GdCdAsO [P4/nmm]; MACE-MPA-0 (machine-learned potential); formation energy from the elements: -1.77 eV/atom
monoclinic HfSe$_6$V$_2$ [C2/m, no. 12]; r²SCAN+rVV10; net spin moment: 0.25 μ_B/atom
monoclinic As$_2$In$_3$P [Pm, no. 6], ordered, space group Pm, 50% unlike pairs; HSE; ρ$_{calc}$: 5.285 g/cm^3; mean distance to the closest neighbouring atom: 2.595 Å; a-axis length: 7.394 Å; lattice parameter b: 4.271 Å; c-axis lattice parameter: 10.45 Å; angle between the a and c axes of the conventional cell: 90.01 degrees
Fe3As [Pm-3n]; optB88-vdW; Poisson's ratio (Voigt–Reuss–Hill average): 0.320; polycrystalline longitudinal elastic wave velocity v$_l$: 5.454 km s⁻¹; transverse wave speed c$_T$ in a polycrystalline solid: 2.807 km s⁻¹; Debye temperature from elastic constants: 405.9 K